| Crystal | Case | Functional | Remark | Result |
|---|---|---|---|---|
| wurtzite-structure AlN containing 8.33 at.% zinc and 8.33 at.% silicon relative to total cations | film orientation (0001), biaxial strain +1%, one Al40Zn4Si4N48 SQS, switching path: uniform, via layered hexagonal | r2SCAN+rVV10 | not checked against measurements | polarization reversal barrier 383.6 meV per formula unit; energy difference between the reversed and initial states at fixed dopant positions 0.8 meV per formula unit; spontaneous polarisation along c, taken as half the switched charge 131.9 μC cm⁻² |
| wurtzite AlN with Lu on 16.7% of the cation sites | (0001) film at +3% biaxial strain, one quasi-random Al40Lu8N48 cell, uniform polarization reversal through the layered hexagonal structure | HSE06 on r2SCAN+rVV10 geometries | not checked against measurements | polarization reversal barrier 201.7 meV per formula unit |
| polar orthorhombic (Pca21) ZrO2 with Sc on 6.25% of the cation sites and compensating vacancies on 1.56% of the O sites | ε = +1% (biaxial), (111) film, Zr30Sc2O63 SQS supercell, uniform P reversal, oxygen moving across the cation planes via a Pbcm structure | r2SCAN+rVV10 | not checked against measurements | polarization reversal barrier 140.8 meV per formula unit; energy difference between the reversed and initial states at fixed dopant positions -1.0 meV per formula unit; spontaneous polarisation along c, taken as half the switched charge 67.8 μC cm⁻²; out-of-plane Ps 38.9 μC cm⁻² |
| w-GaN:Gd with Gd at 41.7% of cation sites | zero pressure, single Ga28Gd20N48 SQS realization, lowest switching path found with all atoms free to move independently, 48 f.u. | HSE06 on r2SCAN+rVV10 geometries | not checked against measurements | polarization reversal barrier 38.9 meV per formula unit |
| wurtzite Al0.75Sc0.25N with Lu on 12.5% of the cation sites | stress-free, one quasi-random Al30Sc12Lu6N48 cell, uniform polarization reversal through the layered hexagonal structure | LDA | not checked against measurements | polarization reversal barrier 59.6 meV per formula unit; energy difference between the reversed and initial states at fixed dopant positions 7.4 meV per formula unit; spontaneous polarisation along c, taken as half the switched charge 102.1 μC cm⁻² |
| polar orthorhombic (Pca21) Hf0.5Zr0.5O2 with Ca on 3.12% of the cation sites and compensating vacancies on 1.56% of the O sites | stress-free, one quasi-random Zr16Hf15CaO63 cell, lowest unconstrained path found for polarization reversal in 32 formula units | HSE06 on r2SCAN+rVV10 geometries | not checked against measurements | polarization reversal barrier 41.5 meV per formula unit |
| Pca2₁ Hf0.5Zr0.5O2 with 6.25% Ce on the cation sites | ε = -3% (biaxial), (001) film, Hf15Zr15Ce2O64 SQS supercell, uniform P reversal, oxygen moving across the cation planes via a Pbcm structure | HSE06 on r2SCAN+rVV10 geometries | not checked against measurements | polarization reversal barrier 127.0 meV per formula unit |
| ZnO (wurtzite, P6_3mc) | +2% biaxially strained (0001) film, concerted polarization flip through the flat-layered hexagonal structure | r2SCAN+rVV10 | not checked against measurements | polarization reversal barrier 150.6 meV per formula unit |